crystal & space group & system & theory & remark & result & measured \\
\hline
monoclinic Al$_{4}$GaInSe$_{6}$ & Cm, no. 8 & shear strain of +1.12% between the [010] and [001] directions & rev-vdW-DF2 & - & strain energy 0.074 meV/atom; stress in shear 0.082 GPa & - \\
monoclinic Ag$_2$CdGeSe$_3$Te & Cm & +1% [100] uniaxial strain, lateral dimensions fixed & DFT-r2SCAN & - & strain energy 0.596 meV/atom; applied uniaxial stress (σ > 0 for tension) 0.745 GPa & - \\
tetragonal MgHg$_2$S$_2$Se & I4mm & - & DFT-HSE06 & - & density of electronic states g(E) within roughly 0.2 eV on either side of the Fermi level 0.128 states/eV per atom & - \\
monoclinic LiIn$_2$S$_3$I & Cm & - & DFT-r2SCAN & - & CBM effective mass 0.29 m_e & - \\
hexagonal ZrTaAl & P6$_3$/mmc & - & EAM (force field) & - & incompressibility 111 GPa & - \\
tetragonal EuCo$_4$P$_3$ & P4/mmm & - & optPBE-vdW & - & density of electronic states g(E) within roughly 0.2 eV on either side of the Fermi level 0.632 states/eV per atom; spin polarization around the Fermi energy 23.14 %; max. atomic spin moment m$_s$ 6.494 Bohr magnetons & - \\
orthorhombic CuAgC$_4$N$_6$ & Amm2 & under biaxial strain of +2% in the (001) plane, other dimensions fixed & DFT-r2SCAN & - & theoretical min. direct gap 2.718 eV & - \\
orthorhombic BFO & - & under 2 GPa pressure & DFT-HSE06 & not the ground state & max. atomic spin moment m$_s$ 4.240 Bohr magnetons & BiFeO3 (perovskite, R3c) at ambient pressure: ordered moment = 3.7 μB (for Fe, neutron diffraction) \\
CTe2 & Cmce & at 0.5 GPa & r²SCAN+D3(BJ) & - & cell length a 6.809 angstrom; lattice constant b 6.207 angstrom; c-axis lattice parameter 9.147 angstrom; calculated density 4.591 g/cc; mean nearest-neighbour distance 1.907 angstrom; average distance from the Te site to its first coordination shell 1.907 angstrom & - \\
rhombohedral TaSSe & R3m & - & WC & doubtful: it includes the strain energy of another functional's geometry & formation energy per atom -1.0 eV atom⁻¹ & - \\
cubic indium disilicate & Fd$\bar{3}$m & +1% isotropic strain within the (001) plane & DFT-r2SCAN & doubtful & hole eff. mass (directional harmonic avg.) 1.615 m_e & - \\
V5MnFe4 & P4/mmm & - & DFT-PBEsol & - & formation energy per atom -0.2 eV atom⁻¹ & - \\